DFT results

r²SCAN+U+rVV10 run on Na2Mn3I2Cl6 (R-3m) finished: formation energy = -1.54 eV per atom